Ga substituting for Ge (8-fold site) in Y2Pt4InGe3 (C222) (1 in 9) was studied in r2SCAN meta-GGA, where its substitutional energy equals -0.4 eV.
Within MACE-MPA-0 (machine-learned potential), β-Sn3N4 (P63/m) is found to have an elastic Debye temperature θ_D of 329.3 K.
Within DFT-LDA, a 2D form of BiSnSe (P3m1) (2L) is found to have a calculated E_g of 0.0 eV.
Within r2SCAN+D3(BJ), a S_i^{0} center in ordered Ga0.5Al0.5Se0.5S0.5 (P3m1) (36 atoms per supercell, pure elements as reference) is found to have a defect formation enthalpy ΔH_f of 1.5 eV.
Al5NiCo2Ru2 (R-3m) was studied in MS-B86bl, where its DOS within ~0.2 eV of E_F equals 0.189 states/eV per atom.
Within r2SCAN meta-GGA, CaMgAu2 (R-3m) is found to have an average volume per atom of 22 Å^3/atom.
Within mTASK, a (11-20)-oriented Ni2MoSi3 surface (R3m) (t_film = 7.5 Å) is found to have a work function Φ of 4.3 eV.
A Bi_Te center in Mg2TeCl2 (R-3m) (1-in-7 replacement) was studied in HSE06+D3(BJ), where its calculated E_gap (HOMO-LUMO) equals 0.000 eV.
ordered Si0.5Ge0.5C2N4 (P-43m) was studied in DFT (PBEsol), where its ε_s equals 5.
Within DFT (PBEsol), the (100) surface of Co2PtNi4 (Imm2) (3.8 Å film) is found to have a net spin moment of 1.1 Bohr magnetons per atom.
VTiO3 (R3c) was studied in TASK, where its calculated largest gap near E_F equals 0.671 eV and its calculated E_gap (HOMO-LUMO) equals 0.671 eV.
Within BLYP, a H_i^{0} center in VTa2O6 (P-31m) (simulation box of 27 atoms) is found to have a total spin moment per cell of 8 μ_B and a maximum local spin moment of 2.528 μ_B.
Within rev-vdW-DF2, a Ru_Pt center in FeSi-type AlPt (1-in-16 replacement) is found to have a DOS within ~0.4 eV of E_F of 0.329 states/eV per atom.
A neutral C vacancy in Sc4SnC2Se (P-6m2) (32-atom cell) was studied in DFT (PBEsol), where its DOS within ~0.4 eV of E_F equals 0.363 states/eV per atom.
Within HISS, a (100)-oriented SnHfSc surface (P4/nmm) (t_film = 12.5 Å) is found to have a work function Φ of 3.9 eV.
a (010)-oriented Fe2P2O7 surface (C2/m) (t_film = 11.9 Å) was studied in r2SCAN meta-GGA (remark: doubtful: the cells may differ in a second way, such as a distortion that only some of them made, so their differences needn't come from the stated change), where its specific surface energy equals 0.4 J/m2.